Computed values

With DD-RSH-CAM with spin-orbit coupling, we obtain for CaHgO2 (space group R-3m) a theoretical excess of the smallest direct bandgap over the fundamental bandgap at the DD-RSH-CAM level of 0.44 eV.

Calculations on Ni7PtSi8 (space group P-1) with r²SCAN, from the optical spectrum yield a ħω_p (Drude) of 4.49 eV.

With HSE06, we obtain for BaCuScS3 (space group Cmcm) (temperature: 300) a BTE-predicted c-direction phonon thermal conductivity κ_ph at room temperature in HSE06 of 2.42 W/(m·K).

With HSEsol, of the electrons alone, at long wavelengths, we obtain for ordered Cd0.5Zn0.5Te0.75Se0.25 (space group C2) a birefringence Δn of 0.022 and a n of 2.670.